DFT results

| compound | system | method | result |
|---|---|---|---|
| gaseous CH3CHF | name: 1-fluoroethyl radical | ωB97X-D3(BJ) | Hirshfeld partial charge on fluorine -0.09 e; q_Hirshfeld(CH group) 0.06 e; q_Hirshfeld(CH₃ group) 0.04 e; Hirshfeld spin population on the F atom 0.12; Hirshfeld spin density on the CH group 0.75; Hirshfeld spin density on the CH₃ group 0.13 |
| gaseous HF⁺ | doublet, cation of: hydrogen fluoride | ωB97X-D3(BJ) | Hirshfeld partial charge on fluorine 0.55 e; Hirshfeld partial charge on hydrogen 0.45 e; Hirshfeld spin population on the F atom 0.98; Hirshfeld spin population on the H atom 0.02 |